The (10-14) surface of Zr2WRe3 (space group R-3) was studied in r2SCAN meta-GGA, where its work function equals 4.06 eV. Within r2SCAN meta-GGA, a trigonal FeMn2Rh3(10-10) slab (space group #164) is found to have a work function of 4.17 eV. Within r2SCAN meta-GGA, the (0001) surface of Ta2B (space group P-3m1) is found to have a work function of 4.82 eV. a rhombohedral HgNb2S4(0001) slab (space group #166) was studied in r2SCAN+rVV10, where its work function equals 6.11 eV. The (103) surface of MoP2S (space group P-1) was studied in r2SCAN meta-GGA, where its work function equals 5.07 eV. Within r2SCAN meta-GGA, the (110) surface of Re2Al (space group I4/mmm) is found to have a work function of 4.74 eV. Within r2SCAN meta-GGA, a triclinic B3CoFe2(102) slab (space group #2) is found to have a work function of 5.11 eV. In the lab, Cr2B (Fddd) shows a work function of 2.46 eV (extrapolated to 0 K from linear high-temperature dependence). an orthorhombic dichromium boride(010) slab was studied in r2SCAN meta-GGA, where its work function equals 3.95 eV. Within r2SCAN meta-GGA, the (101) surface of Lu4ZrN4 (space group C2/m) is found to have a work function of 2.27 eV. The (101) surface of Ti3Sb (space group Cmme) was studied in r2SCAN meta-GGA, where its work function equals 3.90 eV. a trigonal Au2C3Zr4(0001) slab (space group #164) was studied in r2SCAN meta-GGA, where its work function equals 3.62 eV. a hexagonal lanthanum trialuminide(10-12) slab (space group #194) was studied in r2SCAN meta-GGA, where its work function equals 3.14 eV. Within DFT (PBEsol), a hexagonal AlPt2Zr(11-21) slab (space group #194) is found to have a work function of 4.27 eV. Within r2SCAN meta-GGA, a tetragonal NiPd2Ta(101) slab (space group #139) (NM calculation) is found to have a work function of 4.57 eV. The (10-13) surface of YPd2Ga (space group P63/mmc) was studied in DFT (PBEsol), where its work function equals 3.81 eV. a tetragonal B2Mo3(111) slab (space group #127) was studied in r2SCAN meta-GGA, where its work function equals 4.78 eV. a monoclinic N2O3Zr8(101) slab (space group #12) was studied in r2SCAN meta-GGA, where its work function equals 3.42 eV. a monoclinic C4Sc4Ta(31-2) slab (space group #12) was studied in r2SCAN meta-GGA, where its work function equals 3.55 eV. Within r2SCAN meta-GGA, a cubic CoRuY2(311) slab (space group #225) is found to have a work function of 3.10 eV. The (0001) surface of Sc3PbB5 (space group P-6m2) was studied in r2SCAN meta-GGA, where its work function equals 4.38 eV. Within r2SCAN meta-GGA, an orthorhombic NiPSc(100) slab (space group #62) (NM calculation) is found to have a work function of 2.56 eV. Within r2SCAN meta-GGA, an orthorhombic B5CN4(011) slab (space group #51) is found to have a work function of 5.16 eV. a rhombohedral CTi3(01-15) slab (space group #166) was studied in DFT (PBEsol), where its work function equals 3.72 eV. an orthorhombic AcLa2S4(130) slab (space group #63) was studied in DFT (PBEsol), where its work function equals 2.46 eV.